First-principles data

* AgInBi (Immm, #71), (1 0 0) facet, 4.2 Å film: SOGGA work function 4.52 eV
* NbPd2 (I4/mmm, #139), (1 1 0) facet, 4.7 Å film: hybrid DFT (HSE06) work function 4.57 eV
* HfN (P63/mmc, #194), (10-10) facet, 10.8 Å film: vdW-DF-cx work function 3.23 eV [measured: HfN (Fm-3m): work function = 3.7 eV]
* TlInSe (C2/m, #12), (1 0 0) facet, 21.6 Å film: DFT (LDA) work function 3.52 eV
* Zr2MoGe2 (P4/mbm, #127), (1 0 0) facet, 10.2 Å film: rev-vdW-DF2 work function 4.14 eV
* MgPtAs (F-43m, #216), (1 1 0) facet, 6.4 Å film: vdW-DF-cx work function 4.42 eV
* ZrTa2NbN4 (P-6m2, #187), (11-20) facet, 4.5 Å film: r2SCAN+D3(BJ) work function 4.02 eV
* CoVO4 (Cmcm), (100) surface, 8.1 Å film: DFT (r2SCAN) (remark: doubtful: the run may have ended in a false, metastable or unconverged electronic or spin state) work function 6.04 eV
* ScNi3Ga2 (P63/mmc, #194), (10-10) facet, 3.5 Å film: r2SCAN+rVV10 work function 4.49 eV
* Ru3RhPt2 (P3m1, #156), (11-20) facet, 6.8 Å film: hybrid DFT (HSE06) work function 4.74 eV
* TiIrAu (C2/m, #12), (1 0 0) facet, 4.4 Å film: hybrid DFT (HSE06) work function 4.65 eV
* CrAl (P4/nmm, #129), (1 0 0) facet, 11.9 Å film: DFT-PBEsol work function 4.29 eV
* CaYIr (F-43m, #216), (1 1 0) facet, 21.4 Å film: TASK (remark: doubtful) work function 2.38 eV
* Cr2MnZnF8 (C2/m, #12), (1 0 0) facet, 3.4 Å film: r2SCAN+rVV10 (remark: not the ground state) work function 4.44 eV
* ordered InP0.25As0.75 (R-3m, #166), (11-20) facet, 7.9 Å film: DFT (LDA) work function 4.94 eV
* TaNb2W2Mo (Cmmm, #65), (1 0 0) facet, 9.6 Å film: hybrid DFT (HSE06) work function 3.75 eV
* YMn6Ge6 (P6/mmm, #191), (10-11) facet, 3.9 Å film: DFT-PBEsol work function 4.62 eV
* Ba2Al (P-62m, #189), (10-10) facet, 22.7 Å film: DFT-PBEsol work function 2.09 eV
* MnPdNiGa (I-4m2, #119), (1 0 0) facet, 7.6 Å film: HISS work function 4.42 eV
* ordered SnSi1.5Ge0.5C2 (Imm2, #44), (0 1 0) facet, 6.9 Å film: hybrid DFT (HSE06) (remark: doubtful) work function 4.91 eV
* Y4IrAg3 (P4/mmm), (110) surface, 7.4 Å film: DFT-PBEsol work function 3.36 eV
* Y3PdCu2 (P4/mmm, #123), (1 1 0) facet, 7.3 Å film: hybrid DFT (HSE06) work function 3.18 eV
* KVSe2 (P63/mmc, #194), (11-20) facet, 3.5 Å film: optPBE-vdW (remark: doubtful: the cells may differ in a second way, such as a distortion that only some of them made, so their differences needn't come from the stated change) work function 3.63 eV
* YScAs (P4/nmm, #129), (1 0 1) facet, 10.8 Å film: optB86b-vdW work function 3.00 eV
* MnAl2Ge (Cmcm, #63), (0 0 1) facet, 15.7 Å film: DFT-PBEsol work function 3.69 eV
* Zr2TiIr2In3 (Amm2, #38), (0 1 0) facet, 6.4 Å film: hybrid DFT (HSE06) work function 4.12 eV
* La2Zr3Zn2 (R3m, #160), (11-20) facet, 10.2 Å film: hybrid DFT (HSE06) work function 3.19 eV
* MgAg2TeSe4 (Imma, #74), (1 1 0) facet, 8.3 Å film: DFT-PBEsol work function 4.81 eV
* Ta8Cr (I4/mmm, #139), (1 1 0) facet, 20.6 Å film: vdW-DF3-opt2 work function 4.95 eV
* Y4RuCu2Zn (R-3m, #166), (11-20) facet, 12.2 Å film: hybrid DFT (HSE06) work function 3.24 eV
* Ba3LaAg4 (P4/mmm, #123), (1 1 0) facet, 5.6 Å film: DFT-PBEsol work function 2.43 eV
* Ni3AuSb8 (R-3, #148), (0001) facet, 10.9 Å film: DFT-PBEsol work function 4.44 eV